r2SCAN run on CuGdGe (space group P63/mmc) finished: maximum spin moment within an atomic sphere = 7.09 μB, energy difference E_non-AM − E_AM between the most stable non-altermagnetic and altermagnetic orders = -4.8 meV per magnetic atom